Computed values

Formula	Symmetry	Theory	Result	experiment
fcc indium	-	r²SCAN+rVV10	density 7.43 g/cm³; cohesive energy 2.65 eV/atom; states at Fermi level 0.432 per eV per atom	In (I4/mmm): cohesive energy 2.52 eV per atom (0 K); In (face-centred tetragonal, I4/mmm): density 7.31 g/cm³ (293 K)
As₂BeGa₂Te₂Zn	P222₁, orthorhombic	DFT (r2SCAN)	density 5.31 g/cm³; energy above competing phases 40 meV/atom; cohesive energy 3.09 eV/atom	-
K2(HCO3)F·H2O	P21/m	r²SCAN+rVV10	density 2.16 g/cm³; energy above competing phases -4 meV/atom; cohesive energy 4.37 eV/atom	-
CuKS₃Ti	Cmcm, orthorhombic	DFT (r2SCAN)	density 3.40 g/cm³; energy above competing phases 17 meV/atom; cohesive energy 4.34 eV/atom	-
BY	Cmcm, orthorhombic	DFT (r2SCAN)	density 4.48 g/cm³; cohesive energy 5.61 eV/atom; states at Fermi level 0.604 per eV per atom	-
stannite Ag2CdGeSe4	I-42m	DFT (r2SCAN)	density 5.63 g/cm³; energy above competing phases 10 meV/atom; cohesive energy 2.97 eV/atom	-
AlLi₃Sb₂	Cmce, orthorhombic	r²SCAN+rVV10	density 3.60 g/cm³; energy above competing phases -23 meV/atom; cohesive energy 2.95 eV/atom	-
Al₃FeO₂₄Pb₄Sr₄V₄	P4̄3m, cubic	DFT (r2SCAN)	density 7.03 g/cm³; energy above competing phases 120 meV/atom; cohesive energy 5.56 eV/atom	-